With r2SCAN+rVV10 with HSE06 band edges, we obtain for a lithium-on-mercury substitution (Li_Hg) in cinnabar-type HgTe (defect formation energy minimized over growth conditions) (remark: further charges may be stable) a formation energy with Fermi level in mid gap of 0.15 eV.

With r2SCAN with HSE06 band edges, we obtain for a vacant indium site (Vac_In) in chalcopyrite AgInS2 (remark: further charges may be stable) a transition level above valence band (-1/-2) of 1.24 eV, a transition level below conduction band (-1/-2) of 0.23 eV, a transition level above valence band (-2/-3) of 1.38 eV and a transition level below conduction band (-2/-3) of 0.09 eV.

With r2SCAN+rVV10 with HSE06 band edges, we obtain for a hydrogen interstitial defect (H_i) in MgZnSe2 [#8] a transition level above valence band (+1/-1) of 1.63 eV and a transition level below conduction band (+1/-1) of 1.37 eV.

Calculations on an AgRh(SO4)2(1 0 1) slab [#12] (O termination above 3 O) with r2SCAN meta-GGA yield a surface energy of 0.5 J/m2.

Calculations on a CaNbF7(0 1 0) slab [#11] (F termination above F and CaNbF3) with r2SCAN meta-GGA yield a filled surface states above valence top of 0.21 eV and a tensile surface stress averaged over directions of 1.0 N/m.

Calculations on Sr6AgN [#12] with r2SCAN+rVV10 yield a formation energy of -0.3 eV/atom.

Calculations on the (10-1) surface of BaIn2As2 [P2/m] (ending in In over In and In, from the bulk band edges) with HSE06 hybrid DFT yield an electron affinity of 3.8 eV.

With r2SCAN meta-GGA, we obtain for an YbOs2Si2(1 0 1) slab [#139] (half a plane of Yb termination above Os) a surface energy of 2.4 J/m2.

With r2SCAN+rVV10, we obtain for AgInTeSe [#24] a calculated band gap of 0.5 eV.

With HSE06 hybrid DFT, we obtain for V migration by the interstitial mechanism in CaF2 [Fm-3m] (fluorite-type, charge +3, unpaired electrons: 2) (remark: r2SCAN's barrier changed by -0.44 eV from the smaller supercell to the larger, so it may not be converged in the cell's size) a migration barrier (in all three dimensions) of 2.25 eV.

With r2SCAN with HSE06 band edges, we obtain for GaAlO3 [#155] a p type limit above valence band of 1.05 eV and a n type limit below conduction band of 0.94 eV.

Calculations on a nitrogen-on-phosphorus substitution (N_P) in arsenopyrite-type RhP2 [#14] (Wyckoff position 4e (0.17, 0.12, 0.81), at the chemical potential limit most favorable to the defect) with r2SCAN with HSE06 band edges yield a formation energy with Fermi level in mid gap of 2.69 eV.